CdZr (No. 129); DFT-PBEsol; ΔEf -0.15 eV per atom
Ru3Pd3Al4Ga2 (C2/m); PET-OMAD-S (machine-learned potential); ΔEf -0.75 eV per atom